Computed values

Ag4NaCl5 in C2/m, fixed NaAg4Br5 cell
functional: DFT-PBE
mean nearest-neighbor separation: 2.771 angstrom
⟨d⟩ from the Cl site to its 6 NNs: 2.940 angstrom

WP2 in C2/m, +2.4% uniaxial strain along [001], other dimensions held
functional: DFT-r2SCAN
mean nearest-neighbor separation: 2.398 angstrom
shortest W nearest-neighbour distance: 2.495 angstrom
longest W bond length in the first coordination shell: 3.192 angstrom

B2NAs in P-6m2, on the lattice of B2NP
functional: rVV10
mean nearest-neighbor separation: 1.690 angstrom
⟨d⟩ from the As site to its 3 NNs: 1.690 angstrom

yavapaiite-type SnBaP2O8, uniaxial strain ∥ [010]: -4.5%, transverse dimensions constant
functional: DFT-PBE
mean nearest-neighbor separation: 1.681 angstrom
shortest Sn nearest-neighbour distance: 2.032 angstrom
longest Sn bond length in the first coordination shell: 2.049 angstrom

ordered GaSe0.75S0.25, freestanding sheet, +0.5% in-plane biaxial strain
functional: DFT-PBEsol
mean nearest-neighbor separation: 2.412 angstrom
geometric thickness (center to center of the outermost atoms): 4.847 angstrom
shortest S nearest-neighbour distance: 2.367 angstrom
longest S bond length in the first coordination shell: 2.367 angstrom

Si9C in Imm2, +6.75% shear, axes [001] and [010]
functional: DFT-PBEsol
mean nearest-neighbor separation: 2.167 angstrom
shortest C nearest-neighbour distance: 1.901 angstrom
longest C bond length in the first coordination shell: 2.082 angstrom

Mg2HgSn2S5 in I4/mmm, on the lattice of Mg2PbSn2S5
functional: DFT-PBE
mean nearest-neighbor separation: 2.642 angstrom
⟨d⟩ from the Hg site to its 6 NNs: 2.978 angstrom

SnSeTe in P3m1, fixed PtSeTe cell
functional: PBE+D3(BJ)
mean nearest-neighbor separation: 2.731 angstrom
⟨d⟩ from the Sn site to its 6 NNs: 2.751 angstrom